Calculated properties

crystal & space group & method & shortest C–N bond length [Å] & shortest B–C bond length [Å] & shortest K–N bond length [Å] \\
\hline
KBC$_{4}$N$_{4}$ & I4$_{1}$/a & r²SCAN & 1.15 & 1.58 & 2.91 \\